AlN (P6₃mc), ordered Y-for-Al substitution (1 per 4 Al sites), wurtzite-derived Al₃YN₄ cell in P3m1, no net charge, (0001) planes fully occupied by yttrium, shear loading along [1̄21̄0] on (101̄0), relaxed so that only the applied shear stress remains by r2SCAN meta-GGA (remark: the cell distorts with no load, and only one orientation of that was followed; a plane has slipped, so the cell is no longer wurtzite) → shortest interatomic distance d(Y–N) at the highest stress for pairs that were neighbours before straining 2.12 angstrom, longest Y-N distance at maximum stress among pairs that are neighbours in the undeformed lattice 2.23 angstrom, shortest interatomic distance d(Al–N) at the highest stress for pairs that were neighbours before straining 1.85 angstrom, longest Al-N distance at maximum stress among pairs that are neighbours in the undeformed lattice 2.06 angstrom